Simulation summary

- polar orthorhombic (Pca21) ZrO<sub>2</sub> with Y on 6.25% of the cation sites and compensating vacancies on 1.56% of the O sites, (111) layer under equibiaxial strain of +1%, one Zr<sub>30</sub>Y<sub>2</sub>O<sub>63</sub> special quasi-random cell, domain-wall-free polarization reversal through the tetragonal phase: LDA (remark: the same calculation in r2SCAN+rVV10 missed its lab check; real films switch at far lower fields) E<sub>c</sub>,int from the path's maximum slope, forward direction 7.2 MV/cm, intrinsic E<sub>c</sub> from the steepest slope of the path (backward) 6.3 MV/cm
- 4H-silicon carbide, zinc at the silicon position (ZnSi), 4H polytype, charge 0, spin 1, on the hexagonal site of Si, about Cs symmetry, nucleus: C with 3 Si at 1.84 to 1.87 Å and 1 Zn at 2.08 Å, 3.36 Å from the atom with the most spin, mean of 2 alike: DD-PBE0 on HSE06 geometries ¹³C isotropic hyperfine parameter a<sub>iso</sub> 16.4 MHz, ¹³C anisotropic hyperfine parameter b (A∥ = a + 2b) 16.1 MHz, net spin within the atom's Voronoi cell 0.352 electrons
- monoclinic (P21/c) HfO2 with Pr on 6.25% of the cation sites and compensating vacancies on 1.56% of the O sites, stress-free, one quasi-random Hf30Pr2O63 cell: r²SCAN+rVV10 one third of the trace of the static dielectric tensor at fixed strain 17.8, smallest eigenvalue of the static ε<sub>r</sub> tensor at zero strain change 14.9, intermediate principal low-frequency dielectric constant at constant strain, ionic plus electronic 18.6, largest principal low-frequency dielectric constant, clamped (fixed strain) 20.0
- AlN:Mg,V (16.7 and 8.33 cat%, respectively), layered hexagonal structure with the layers fixed flat, no applied stress, one SQS realization with cell contents Al<sub>36</sub>Mg<sub>8</sub>V<sub>4</sub>N<sub>48</sub>: r²SCAN+rVV10 average effective coordination number of N 4.6, average length of bonds to N 1.959 angstrom
- bare Ru(0001) against SiOCH (modelled by methylated amorphous SiO<sub>2</sub> with 2.8 Si-CH<sub>3</sub> and 1.4 OH per nm²), initial uptake of (ethylcyclopentadienyl)(pyrrolyl)ruthenium after the inhibitor acetic acid (100 Pa; a full layer wherever it stays), at 10 Pa precursor: transition-state theory on rev-vdW-DF2//r²SCAN+rVV10 (no better than guessing on published processes) (remark: this method missed its lab check on sticking probabilities; first steps on ideal surfaces, not a film's selectivity; one patch of a glass that a learned potential made; the slab may have a lower form; this approach missed its lab check on selectivity; uptake on Ru(0001) is rough; uptake on SiOCH may be too low) orders of magnitude by which uptake on Ru(0001) is faster than on SiOCH at 150 °C -55.0, orders of magnitude by which uptake on Ru(0001) is faster than on SiOCH at 250 °C -45.4, orders of magnitude by which uptake on Ru(0001) is faster than on SiOCH at 350 °C -38.8
- gaseous OsCp, name: (cyclopentadienyl)osmium: r²SCAN-D4//ωB97X-D3(BJ) (remark: not checked against measurements; a ground state's spin is unsure) VDE of the anion 0.85 eV
- reaction MoH2Cp2* + H* → MoHCp2* + H2* on Si-terminated Mo3Si(110): RPBE//rev-vdW-DF2 activation energy relative to the separately adsorbed reactants 0.20 eV
- substitution of C<sub>2</sub>H<sub>3</sub>N<sub>3</sub> for H<sub>2</sub>O in aqueous [Fe(H<sub>2</sub>O)<sub>6</sub>]²⁺ to form [Fe(C<sub>2</sub>H<sub>3</sub>N<sub>3</sub>)(H<sub>2</sub>O)<sub>5</sub>]²⁺, ligand, in any protonation state: 1,2,4-triazole: ωB97M-V/C-PCM//B3LYP-D4 with no outer waters (remark: the same calculation in ωB97M-V/SMD missed its lab check) log10 of the association constant at 25 °C 2.7
- a-SiO<sub>2</sub> functionalized with OH at 4.1 groups/nm², Si atom (in C6H15O3Si; bonded to 3 O, and to O of the surface) of the adsorbed product of the step O-H* + Si(OEt)4 → O-Si(OEt)3* + EtOH, surface coverage 0.69 nm⁻²: r²SCAN+rVV10 (remark: one small patch, and a learned potential made the glass; the surface is metastable, as it has a lower form; the product may have lower forms) shortest Si-O bond distance 1.62 angstrom, max. Si-O bond distance 1.64 angstrom, interatomic distance of the Si-O bond (adsorbate to substrate) 1.62 angstrom, perpendicular height above the outermost heavy atom of the adsorbate-free substrate 0.2 angstrom
- gaseous Zn(NCO)⁺, singlet, cation of: (isocyanato)zinc: ωB97X-D3(BJ) Zn–N distance 1.781 angstrom
- vacant N site near the interface of Si<sub>3</sub>N<sub>4</sub> on both polar faces of GaN, depth 1.4 Å in a-Si<sub>3</sub>N<sub>4</sub> from interface 2 with the N face (000-1) of GaN, site with 3 Si neighbours: HISS (remark: one site in one model; a metastable level in HSE06; the same calculation in HSE06 missed its lab check) trap energy E<sub>T</sub> − E<sub>V</sub> for the +1/0 transition, with respect to the GaN valence band 3.65 eV
- polar o-HfO<sub>2</sub> with 6.25% of the cations replaced by Sn, (111) thin film under 0% biaxial strain, one quasirandom Hf<sub>30</sub>Sn<sub>2</sub>O<sub>64</sub> supercell: LDA (remark: not checked against measurements) one third of the trace of the static dielectric tensor at fixed strain 20.9, out-of-plane static dielectric constant at fixed strain 20.8, tr(ε<sub>∞</sub>)/3 5.16, static relative permittivity ε<sub>r</sub> along the long axis a at constant strain 18.7, ε<sub>22</sub>^S (static) 22.9, ε<sub>cc</sub>(0) at fixed strain, c being the polar axis 21.1
- isolated neutral F–Zr atom pair, lowest electronic state obtained, classical binary collision, repulsive part of the potential only, energy in the centre-of-mass frame: scalar-relativistic PBE0 (remark: not checked against measurements) diffusion cross section at 100 eV 2.69 Å², diffusion cross section at 300 eV 1.66 Å², diffusion cross section at 1000 eV 0.840 Å², diffusion cross section at 3000 eV 0.379 Å²
- clean cubic TaN(100) in a distorted geometry, F atom (bonded to Ta of the surface; one of 4 alike) of reacted SF6 (split into F2S (on Ta) and 4 × F (on Ta)), surface coverage 0.65 nm⁻²: r²SCAN on r²SCAN+rVV10 geometries (remark: the thin slab distorts; the surface is metastable, as it has a lower form; other products may be lower) ground-state q<sub>Bader</sub>(F) -0.68 e, q<sub>Bader</sub>(F) with the core hole (hole charge included) 0.00 e, Bader electrons gained by the adsorbate upon core-hole creation (overestimates the charge transfer) 0.40, spread of the F 1s initial-state shifts across like atoms (highest minus lowest) 0.13 eV
- wurtzite AlN (P63mc), Mg on Al's site next to O on N's site, charge 0, atom: N with 3 Al at 1.84 to 1.85 Å and 1 Mg at 2.00 Å, 2.0 Å from the defect: PBEsol ΔSCF on r²SCAN geometries (remark: such values missed their lab check) N 1s core-level shift (CLS) referenced to the ideal bulk crystal -0.64 eV
- the reaction Mo((CH3)3CN)2(N(CH3)2)2* → Mo((CH3)3CN)2(N(CH3)2)* + N(CH3)2* on Mo(321): optB88-vdW//rev-vdW-DF2 (remark: this method puts whole depositions too far uphill) reaction energy with each species adsorbed separately -2.49 eV